DFT results

rutile (TiO₂), Ga replacing Ti (Ga(Ti)), net spin 2 μB at charge +1 and 1 μB at charge 0 by HSE06 hybrid DFT (remark: depends on the cell's size; the host also self-traps holes; such energies were too low in their lab check) → vertical hole photoionization energy of the defect in charge state +1 1.67 eV
bixbyite In2O3 in Ia-3, Se on O's site, net spin 1 μB at charge +5 and 0 μB at charge +4 by HSE06 hybrid DFT (remark: it has rearranged away from the named sites; one charge is never the lowest (negative U); an unsure charge correction; the host also self-traps holes; such energies were too low in their lab check) → vertical hole photoionization energy of the defect in charge state +5 1.13 eV